| Crystal | Symmetry | System | Functional | Remark | Result |
|---|---|---|---|---|---|
| Ba1 Cu1 P3 Si2 | P2₁/m | oxygen-on-phosphorus substitution (O_P), site 4f at 0.38 0.55 0.25, in the growth that favours it most | r²SCAN with HSE06 band edges | - | formation energy with Fermi level at valence band top (charge +1) 1.40 eV; formation energy with Fermi level at valence band top (charge 0) 2.49 eV; formation energy with Fermi level at valence band top (charge -1) 2.88 eV |
| MgAu4Al | C2/m | (11-2) surface, ending in MgAu4Al over MgAu4Al | r²SCAN | - | work function 4.57 eV |
| Bi2 O2 S1 | Pnnm | neutral bismuth vacancy (V_Bi), Bi-rich | r²SCAN | - | unrelaxed formation energy 6.57 eV |
| norsethite BaMg(CO₃)₂ | R-3c | oxygen vacancy (V_O), in the growth that favours it most | r²SCAN with HSE06 band edges | - | formation energy with Fermi level in mid gap 2.31 eV |
| ordered Hf₀.₅Zr₀.₅O₂ | Pc | lanthanum–gallium defect pair (La_Hf–Ga_Hf), an ordered alloy | PBE0 | - | binding energy (positive if they attract) (Ga_Hf(-1) + La_Hf(-1) → Ga_Hf–La_Hf(-2)) 0.12 eV |
| Rb2SnTe5 | I4/mcm | (101) surface, ending in half a plane of RbTe over Te, from the bulk band edges | HSE | - | electron affinity 3.38 eV |
| Ca3 P14 Si8 | P2₁/c | carbon-on-phosphorus substitution (C_P), site 4e at 0.42 0.68 0.72, in the growth that favours it most | r²SCAN with HSE06 band edges | - | formation energy with Fermi level at valence band top (charge 0) 2.03 eV; formation energy with Fermi level at valence band top (charge -1) 2.06 eV |
| melilite-type Sr₂ZnSi₂O₇ | - | silicon-on-zinc antisite (Si_Zn) | r²SCAN with HSE06 band edges | further charges may be stable | zero phonon line (hole capture at charge 0) 4.34 eV; relaxation energy (hole capture at charge 0) 1.94 eV; mean phonon energy (hole capture at charge 0) 65 meV; lower bound on the Huang Rhys factor (hole capture at charge 0) 29.8; classical barrier to nonradiative capture (hole capture at charge 0) 0.75 eV; emission peak if radiative (hole capture at charge 0) 2.41 eV |
| B12 I12 Na2 | P-1 | iodine vacancy (V_I), site 2i at 0.33 0.49 0.24 | r²SCAN+rVV10 with HSE06 band edges | - | zero phonon line (electron capture at charge +1) 2.36 eV; relaxation energy (electron capture at charge +1) 0.39 eV; mean phonon energy (electron capture at charge +1) 70 meV; classical barrier to nonradiative capture (electron capture at charge +1) 2.48 eV; emission peak if radiative (electron capture at charge +1) 1.97 eV; emission width at 300 K (electron capture at charge +1) 0.42 eV |
| CoSb2-type RhP₂ | - | sulfur-on-phosphorus substitution (S_P), site 4e at 0.34 0.62 0.13, in the growth that favours it most | r²SCAN with HSE06 band edges | further charges may be stable | formation energy with Fermi level in mid gap 0.53 eV |
| alpha-Si3N4 | P31c | interstitial N | HSE | - | transition level above valence band (+1/-1) 2.28 eV; transition level below conduction band (+1/-1) 3.86 eV; transition level above valence band (-1/-3) 3.74 eV; transition level below conduction band (-1/-3) 2.39 eV |
| Rh1 S3 Sb1 | Pnma | rhodium vacancy (V_Rh) | r²SCAN with HSE06 band edges | further charges may be stable | transition level above valence band (+1/0) 0.17 eV; transition level below conduction band (+1/0) 1.07 eV; transition level above valence band (0/-1) 0.22 eV; transition level below conduction band (0/-1) 1.02 eV; transition level above valence band (-1/-3) 0.47 eV; transition level below conduction band (-1/-3) 0.78 eV |
| AgZn2AlSe4 | I-42m | Se vacancy | HSE | - | transition level above valence band (+2/0) 0.99 eV; transition level below conduction band (+2/0) 1.22 eV |
| ordered LiTa₀.₅Nb₀.₅O₃ | R3 | oxygen vacancy (V_O), site 9b at 0.05 0.34 0.78, in the growth that favours it most | r²SCAN with HSE06 band edges | further charges may be stable | formation energy with Fermi level in mid gap -0.38 eV |
| h-BaTiO₃ | - | fluorine-on-oxygen substitution (F_O), site 6h at 0.52 0.04 0.25, in the growth that favours it most | r²SCAN with HSE06 band edges | further charges may be stable; The perfect crystal gains by a distortion that a defect or a carrier set off in another calculation, so it is probably unstable at 0 K, and these numbers are for the undistorted form; Its formation energy is below zero at every Fermi level, so either the crystal takes up this defect in bulk, or a competing phase that would limit it isn't listed | formation energy with Fermi level in mid gap -1.90 eV |
| CdBe2Se3 | Fdd2 | Se on Cd's site | DD-RSH-CAM | - | transition level above valence band (+2/+1) 0.42 eV; transition level below conduction band (+2/+1) 3.42 eV; transition level above valence band (+1/0) 0.86 eV; transition level below conduction band (+1/0) 2.98 eV; transition level above valence band (0/-2) 2.04 eV; transition level below conduction band (0/-2) 1.81 eV |
| B6 Ca2 O11 | P2₁/c | calcium vacancy (V_Ca), site 4e at 0.03 0.01 0.28, in the growth that favours it most | r²SCAN with HSE06 band edges | - | formation energy with Fermi level in mid gap -0.29 eV |
| C1 Cl1 La1 N2 | P2₁/m | magnesium-on-lanthanum substitution (Mg_La), in equilibrium with the phases into which the crystal would decompose | r²SCAN with HSE06 band edges | further charges may be stable | formation energy with Fermi level in mid gap 2.35 eV |
| B2 Mn1 Rh5 Sc2 | P4/mbm | (210) facet, top layer Rh₂B₂, then Rh and, on the other side, top layer Sc, then Sc₂MnRh₃ | r²SCAN | - | mean surface energy 2.25 J/m²; mean tensile surface stress averaged over directions 1.5 N/m |
| Ba1 P8 | P-1 | - | r²SCAN with HSE06 band edges | - | p type limit above valence band -0.40 eV; n type limit below conduction band 0.03 eV |
| B1 Cu1 Ti1 | Cmcm | (010) facet, top layer Cu, then Cu | r²SCAN | - | work function 3.83 eV |
| Mo4 O16 Rb4 Th1 | C2/c | rubidium vacancy (V_Rb), site 8f at 0.23 0.25 0.65 | r²SCAN with HSE06 band edges | - | zero phonon line (electron capture at charge 0) 3.74 eV; relaxation energy (electron capture at charge 0) 1.78 eV; mean phonon energy (electron capture at charge 0) 51 meV; classical barrier to nonradiative capture (electron capture at charge 0) 0.54 eV; emission peak if radiative (electron capture at charge 0) 1.96 eV; emission width at 300 K (electron capture at charge 0) 0.82 eV |
| Ca(Cr₀.₇₅Al₀.₂₅)₂O₄ | Pnma | random substitutional alloy | r²SCAN+U | - | mean nearest neighbour distances (Cr–O) 2.01 Å; mean nearest neighbour distances (Al–O) 1.95 Å |
| Pt1 S2 | R-3m | bromine-on-sulfur substitution (Br_S) | r²SCAN+rVV10 with HSE06 band edges | - | zero phonon line (hole capture at charge 0) 1.33 eV; relaxation energy (hole capture at charge 0) 0.46 eV; mean phonon energy (hole capture at charge 0) 25 meV; lower bound on the Huang Rhys factor (hole capture at charge 0) 18.8; classical barrier to nonradiative capture (hole capture at charge 0) 0.41 eV; emission peak if radiative (hole capture at charge 0) 0.87 eV |